## TaRuCoAl (space group P4mm)
MACE-MPA-0 (machine-learned potential) results
shear modulus (VRH average): 96.37 GPa
aggregate Young's modulus Y (VRH): 252.7 GPa
second-order elastic constant C$_{11}$: 348.1 GPa
second-order elastic constant C$_{12}$: 175.5 GPa
second-order elastic constant C$_{13}$: 156.1 GPa
second-order elastic constant C$_{33}$: 334.0 GPa

## Al$_4$Cu$_2$Ni (space group R3m, No. 160)
MACE-MPA-0 (machine-learned potential) results
shear modulus (VRH average): 38.29 GPa
aggregate Young's modulus Y (VRH): 102.5 GPa
second-order elastic constant C$_{11}$: 158.7 GPa
second-order elastic constant C$_{12}$: 87.84 GPa
second-order elastic constant C$_{13}$: 73.65 GPa
second-order elastic constant C$_{33}$: 164.5 GPa

## Al$_5$Cd (space group P2/m, No. 10)
PET-OMAD-S (machine-learned potential) results
shear modulus (VRH average): 25.47 GPa
aggregate Young's modulus Y (VRH): 68.62 GPa

## NbTaLi$_2$O$_6$ (space group R3, No. 146)
SevenNet-l3i5 (machine-learned potential) results
shear modulus (VRH average): 54.77 GPa
aggregate Young's modulus Y (VRH): 140.7 GPa
second-order elastic constant C$_{11}$: 186.3 GPa
second-order elastic constant C$_{12}$: 61.90 GPa
second-order elastic constant C$_{13}$: 68.38 GPa
second-order elastic constant C$_{33}$: 211.6 GPa

## Au$_3$AgMg$_4$ (space group Im$\bar{3}$m, No. 229)
PET-MAD-S 1.6 (machine-learned potential) results
shear modulus (VRH average): 28.52 GPa
aggregate Young's modulus Y (VRH): 76.21 GPa
maximum zone-centre vibrational frequency of the computational cell: 261.5 1/cm
ΔE$_{mix}$ vs. Pm$\bar{3}$m MgAu and Pm$\bar{3}$m MgAg: -12.29 meV per atom
Poisson's ratio (Voigt–Reuss–Hill average): 0.336

## galena (PbS)
DFT (r2SCAN) results
shear modulus (VRH average): 31.56 GPa
aggregate Young's modulus Y (VRH): 79.99 GPa
second-order elastic constant C$_{11}$: 135.2 GPa
second-order elastic constant C$_{12}$: 18.32 GPa
second-order elastic constant C$_{44}$: 20.34 GPa
Poisson's ratio (Voigt–Reuss–Hill average): 0.267
observed: shear modulus = 33 GPa (cubic, 293 K, polycrystal average from single-crystal data), Young's modulus = 83.3 GPa (galena), C11 = 126.1 GPa (rock salt, 300 K), C12 = 28.9 GPa (galena, 298 K), C44 = 24.8 GPa (galena, single crystal, 298 K), Poisson's ratio = 0.267 (treated as isotropic solid)

## Bi4Sb4S6Te5Se (space group Pm)
MACE-MPA-0+D3(BJ) (machine-learned potential) results
shear modulus (VRH average): 17.11 GPa
aggregate Young's modulus Y (VRH): 44.22 GPa
maximum zone-centre vibrational frequency of the computational cell: 259.7 1/cm
ΔE$_{mix}$ vs. R3m Bi$_2$Sb$_2$S$_3$Te$_3$ and R3m Bi$_2$Sb$_2$S$_3$Se$_3$: -1.280 meV per atom
Poisson's ratio (Voigt–Reuss–Hill average): 0.292

## Sn$_2$SiGe (space group Imm2, No. 44)
GFN1-xTB (tight binding) results
shear modulus (VRH average): 21.80 GPa
aggregate Young's modulus Y (VRH): 58.84 GPa
maximum zone-centre vibrational frequency of the computational cell: 370.1 1/cm
ΔE$_{mix}$ vs. Imm2 SnGe and Imm2 SnSi: -54.70 meV per atom
Poisson's ratio (Voigt–Reuss–Hill average): 0.349
Vickers hardness H$_V$ from an empirical formula: 3.292 GPa

## GaInNAs (space group P3m1, No. 156)
PET-MAD-S 1.6 (machine-learned potential) results
shear modulus (VRH average): 45.11 GPa
aggregate Young's modulus Y (VRH): 116.0 GPa
second-order elastic constant C$_{11}$: 157.7 GPa
second-order elastic constant C$_{12}$: 58.36 GPa
second-order elastic constant C$_{13}$: 48.49 GPa
second-order elastic constant C$_{33}$: 185.7 GPa

## P$_2$TaNbO$_8$ (space group Immm, No. 71)
DFT (PBEsol) results
shear modulus (VRH average): 149.6 GPa
aggregate Young's modulus Y (VRH): 379.9 GPa
maximum zone-centre vibrational frequency of the computational cell: 812.9 1/cm

## Cu$_2$CoRu (space group P3m1, No. 156)
PET-OMat-S (machine-learned potential) results
shear modulus (VRH average): 75.80 GPa
aggregate Young's modulus Y (VRH): 197.8 GPa
second-order elastic constant C$_{11}$: 296.2 GPa
second-order elastic constant C$_{12}$: 127.2 GPa
second-order elastic constant C$_{13}$: 98.26 GPa
second-order elastic constant C$_{33}$: 280.8 GPa

## Al$_6$WTi (space group C2/m, No. 12)
MACE-MPA-0 (machine-learned potential) results
shear modulus (VRH average): 95.07 GPa
aggregate Young's modulus Y (VRH): 234.8 GPa